First-principles data

Crystal, Symmetry, Theory, Density of states N(E) averaged over approximately EF ± 0.2 eV [states/eV per atom]
AuPdGe2, Pmn21, RPBE, 0.386